First-principles data

MoCoSi in F-43m, (110) surface, 9.8 Å film by PBE => maximum local spin moment 0.011 μB
TlAlF4 in I4/mcm, O substituting for F (1-fold site), 1 in 16 by PBEsol => maximum local spin moment 0.278 μB